Simulation summary

CsTl2F7 (Cmmm); HSE06; computed electronic band gap: 3.88 eV